The (011) surface of HfMoAl (Amm2) was studied in r2SCAN meta-GGA, where its surface energy per unit area equals 2.31 J/m^2.